Simulation summary

At the r2SCAN+rVV10 on r2SCAN geometries level, one impact of a neutral 25 eV Kr atom on fluorinated monoclinic HfO₂(1̄11) with 18.3 × 10¹⁴ F atoms/cm² (normal incidence, aim point 0.1 Å from the highest-lying Hf, line–atom distances 0.54 Å (F, 1.8 Å above top) and 0.10 Å (Hf, at top), 0 K slab, at the peak of the force on the projectile) (remark: not checked against measurements; one trajectory, not a mean) shows an E_pot relative to the resting slab plus the isolated projectile of 6.46 eV.

According to RPBE on rescaled r2SCAN geometries, the V_Ni–P complex in cubic Ni₃Si (space group Pm3̄m, cubic) (P coordinated by 11 Ni and 1 Si, one Si displaced from its site onto the Ni sublattice, vacancy formation energy included, P from PH₃ with H₂ as by-product, removed Ni referenced to elemental Ni) (remark: not checked against measurements) has a solution energy without ZPE correction of 0.61 eV and a solution energy E_sol with r²SCAN ZPE of 0.42 eV.

At the r2SCAN with semicore states level, an O atom (bonded to 3 Ga at 1.83 to 1.89 Å) in Ga₂O₃ with an amorphous structure (defect-free, melt-quenched sample 7) (remark: such values missed their lab check; a learned potential made the glass) shows a ¹⁷O quadrupolar coupling constant C_Q of 4.92 MHz.

According to r2SCAN+rVV10 on r2SCAN geometries, (111) cleavage with Fe replacing Ir atoms at the fracture plane in cubic Ir (space group Fm3̄m, cubic) (Fe coverage 3.91 atoms nm⁻² or 1 per 4 primitive 1×1 cells, no net cell charge, cleavage through a 2.22 Å interlayer gap) (remark: not checked against measurements) has a W_sep(with Fe) − W_sep(pure) per Fe atom for rigid cleavage of 0.10 eV, a rigid-block cohesive strength estimated at the separation of maximum traction in r2SCAN of 44.2 GPa and an estimated change in peak cohesive stress (σ_max − σ_max,pure)/σ_max,pure at the r2SCAN peak-traction opening of -1.9 %.

At the PBEsol on HSE06 geometries level, Hf_Al-V_O in α-Al₂O₃ (charge -1, spin 1, about C1 symmetry, nucleus: O with 4 Al at 1.82 to 1.97 Å, 3.15 Å from the atom with the most spin) (remark: the ground state is unsure) shows an isotropic hyperfine interaction with the oxygen-17 nucleus of -25.1 MHz, an anisotropic ¹⁷O hyperfine coupling constant b (A∥ = a + 2b) of -3.01 MHz, a ¹⁷O quadrupolar coupling constant CQ of 2.02 MHz and a spin density integrated over the atom's Voronoi cell of 0.053 electrons.

At the r²SCAN level, a suspended (110)-oriented film, 1.11 nm in thickness, of cubic TaC (space group Fm3̄m, cubic) (thickness of 7 atomic planes) shows a relaxed d_1,2 (top layer = 1) of 1.437 Å, a relaxed d_2,3 (top layer = 1) of 1.624 Å and a relaxed d_3,4 (top layer = 1) of 1.589 Å.

At the r²SCAN level, the point defect Kᵢ in 3C-SiC (space group F4̄3m, cubic) (most stable configuration on the diffusion path) (remark: not checked against measurements) shows a lowest eigenvalue of the elastic dipole tensor in charge state +1, with the Fermi level at the VBM (positive for lattice expansion) of 11.2 eV, a second-largest principal value of the elastic dipole tensor Pij at q = +1 with the Fermi level at the valence band edge (positive sign for expansion) of 11.2 eV and a most positive principal value of the elastic dipole tensor for charge state +1, Fermi level pinned at the VBM (positive for an expansive defect) of 63.1 eV.

At the r²SCAN level, an H atom (of a hydroxyl; nearest O at 0.974 and 2.15 Å; its O has Zn at 1.97 Å (which has 4 O), In at 2.10 Å (5 O)) at an O vacancy holding two H (charge +2; as one H on metal and a hydroxyl; the missing O was bonded to 3 In and 1 Zn; nearest metals Zn at 1.9 Å, In at 2.1 Å, In at 2.2 Å, Ga at 3.7 Å and In at 3.8 Å) in amorphous indium gallium zinc oxide with an atomic ratio of In:Ga:Zn = 2:1:2 (remark: such values missed their lab check, which had only other elements; a learned potential made the glass) shows a nuclear quadrupole coupling constant C_Q of ²H of 0.274 MHz and an EFG asymmetry parameter η of 0.07.

At the optB88-vdW//rev-vdW-DF2 level, AlH3(N(CH3)3) adsorbed on Al/Ni-terminated NiAl(110) precovered with 3.0 Me-amd per nm² (1.64 nm² cell, Me-amd: N,N'-dimethylacetamidinate) (remark: a rough estimate, and no saddle) shows a penetration energy of the molecule through the preadsorbed layer vs. gas phase of 0.68 eV.

According to r2SCAN+rVV10, single-layer SnTe with the SnS-type structure (at +2% strain along the zigzag axis with the other axis held, uniform polarization reversal at fixed lattice, at the transition state) (remark: not checked against measurements) has a closest Sn–Te contact around 5-coordinate Sn of 2.89 Å and a longest Sn–Te bond distance at the 5-coordinate Sn site of 3.47 Å.

According to LAK on r2SCAN geometries, an O atom (bonded to 3 In and 1 Zn; 3.03 Å from the defect) at interstitial H (charge -1; as a hydroxyl; nearest metals Zn at 2.1 Å, Zn at 2.4 Å, In at 2.7 Å, In at 2.8 Å and In at 2.9 Å) in amorphous In-Zn oxide (In:Zn = 2:1) (remark: such values missed their lab check; a learned potential made the glass; it may ionize in a larger cell; metals trap two of the electrons, and in HSE06 such forms are almost never as stable as charge +1) has a ¹⁷O quadrupolar coupling constant C_Q of 1.78 MHz.

According to rev-vdW-DF2, the band of the rock of CH3 bonded to N (the highest in wavenumber of 3 such; one mode per cell) at the reacting site before the step NMe2* → MeN=CH2* + H* (earlier: NMe2 is adsorbed alone) on clean (0001) surface of ruthenium (1.0 nm² per periodic cell) (remark: such values missed their lab check in r2SCAN+rVV10) has a wave number (harmonic) of 1168 cm⁻¹.

According to harmonic transition-state theory on rev-vdW-DF2, the reaction RhCp(CO)2* + O* → Rh(CO)2* + cyclo[CH(O)CHCHCHCH]* on Rh(100) (remark: this method missed its lab check on barriers; an adsorbate's ring lies on the surface, and has nearly left its metal; the path's real top is probably higher; only an estimate, as no saddle converged) has a base-10 logarithm of the per-site forward rate constant in s⁻¹ at 200 °C and unit coverages of 0.2, a base-10 logarithm of the per-site forward rate constant in s⁻¹ at 300 °C and unit coverages of 2.3 and a base-10 logarithm of the per-site forward rate constant in s⁻¹ at 400 °C and unit coverages of 3.8.

According to r²SCAN, an In atom (bonded to 4 O and 1 H; to 5 O without the defect; 1.83 Å from the defect) at interstitial H (charge -1; as H on metal; nearest metals Zn at 1.6 Å, In at 1.8 Å, Zn at 2.3 Å, Zn at 3.3 Å and In at 3.4 Å) in a-InZnO (In:Zn = 1:2) (remark: such values missed their lab check, which had only other elements; a learned potential made the glass; usually not the lowest form at this charge) has a C_Q(¹¹⁵In) of -194 MHz and an EFG asymmetry parameter η of 0.85.

At the r2SCAN on HSE06 geometries level, Ca_Y-F_O in cubic Y₂O₃ (space group Ia3̄, cubic) (charge +1, spin 1/2, on the Y site with 6 O at a mean 2.28 Å, about C1 symmetry, nucleus: Y with 6 O at 2.16 to 2.55 Å, 2.55 Å from the atom with the most spin) shows a spin density integrated over the atom's Voronoi cell of -0.004 electrons.

At the TASK on r2SCAN geometries level, BP (F-43m) with C on 1.56% of the B sites (6.7×10²⁰ cm⁻³) (periodic array of neutral dopants, at the undoped r2SCAN lattice, no spin-orbit coupling) (remark: the same calculation in HSE06 missed its lab check; the Fermi level is uncertain) shows a Fermi level relative to the valence band maximum of 1.558 eV.